Calculated properties

We ran HSE06 on TaAg2KSe4 (Ama2, #40) and found that its computed minimum direct band gap is 2.44 eV. We ran r2SCANh on ordered Mg0.5Hg0.25Zn0.25Te0.0625S0.9375 (Cm, #8) and found that its ΔEf is -1.1 eV/atom. We ran HSE06 on ordered CdTe0.25Se0.75 (Pmm2, #25) and found that its computed band gap is 1.3 eV. We ran r²SCAN on the (100) surface of Cu5Au6 (Immm) and found that its vacuum work function is 4.9 eV. We ran rev-vdW-DF2 on Hf3LiS6 (P-3m1, #164) and found that its magnetic moment is 0.0 μB per atom. We ran r²SCAN on the (201) surface of B4C (Cm) (remark: may be polar) and found that its γ_surf is 3.6 J m-2. When Li2Mg3Si2 (P2/m) is calculated with r²SCAN, the modulus of rigidity is 45 GPa and the Young's modulus E is 105 GPa. When W2InNaO8 (P2/c, #13) is calculated with r²SCAN, the elongation of the Wulff polyhedron is 1.38, the flatness of the minimum-surface-energy crystal shape is 1.21, the area fraction of the dominant facet family in the Wulff shape is 22 %, the Wulff-shape surface energy Σγ_hkl A_hkl/ΣA_hkl is 0.63 J m-2, the energy of formation of a 5 nm nanocrystal is -2.200 eV/atom and the sphericity (Wulff construction) is 0.90.